First-principles data

formula	space group	method	ε_s
CdGa2Se2Te2	C2	r2SCAN+D3(BJ)	10.7